Simulation summary

Compound	Symmetry	Method	Remark	Result
La-In-Al compound La3In2Al	#164	DFT (PBEsol)	-	lowest optical phonon frequency at Γ (imaginary shown as negative) 59.94 cm^-1
TiTe3 (titanium telluride)	#11	PET-MAD-S 1.6 (machine-learned potential)	doubtful: it includes the strain energy of another functional's geometry	enthalpy of formation -0.59 eV/atom